Computed values

compound; space group; theory; computed band gap [eV]
MnFr2Te2; No. 72; HSE06; 2.71
Cu3Se2; No. 160; r²SCAN; 0.00
Al4AuCa; No. 63; r²SCAN; 0.00
GeF4; I-43m; HSE06; 7.94
VMnTlSe3; No. 63; HSE06; 0.14
CoSrGe; No. 62; HSE06; 0.00
CsRbRu2S4; Cm; HSE06; 1.02
ScAgTe2; No. 166; HSE06; 1.03
Ca3SbP; No. 59; HSE06; 1.29
C5H10ClN3; No. 14; HSE06; 5.55
C14H11AgN6O3; No. 2; r2SCAN+rVV10; 1.81
Sn2Ir2Mg; No. 164; HSE06; 0.00